Calculated properties

| Compound | System | Theory | Remark | Result |
|---|---|---|---|---|
| Sn-substituted perovskite BaTiO3 (2 Sn on Ti sites per 8 formula units) | one quasi-random cell, stress-free, space group Cm, pseudocubic axes a ≤ b ≤ c | PBEsol on r2SCAN+rVV10 geometries | not checked against measurements | mean Born effective charge of Ti along a 6.02 e; mean Born effective charge of Ti along b 6.02 e; mean Born effective charge of Ti along c 5.59 e; mean Born effective charge of O along a -2.86 e; mean Born effective charge of O along b -2.86 e; mean Born effective charge of O along c -2.72 e |
| clean molybdenum (110) surface | reaction MoOCl4 → MoOCl3* + Cl* at a full inhibitor layer of butanal (bound by butanal → C4H7O* + ½ H2; 5.9 per nm²), less one molecule per cell,, 1.54 nm² cell, gas at 10 Pa | transition-state theory on rev-vdW-DF2//r2SCAN+rVV10 | not checked against measurements; from a constrained structure, not a true saddle; the adsorbed precursor is ionized, so this holds only at about one per cell; the rate leaves out the wait in a deeper state, so may be far too fast; the top may be a constrained point on the way into the layer; with estimated vibrations | log10 of the rate constant of the reaction from the adsorbed state in s⁻¹ (400 °C) 6.3 |
| the gas-phase ion-pair formation e⁻ + RuMe → Ru⁺ + CH3⁻ + e⁻ | - | PBE0-D3(BJ)//ωB97X-D3(BJ) | not checked against measurements; an atom's spin-orbit lowering may be too small | thermochemical threshold energy at 0 K 9.61 eV |
| wurtzite AlN co-doped with Zn (8.33% of cation sites) and Ti (8.33% of cation sites) | (0001) film at -3% biaxial strain, one quasi-random Al40Zn4Ti4N48 cell | r2SCAN | not checked against measurements | lattice constant a 3.047 Å; lattice constant c 5.093 Å |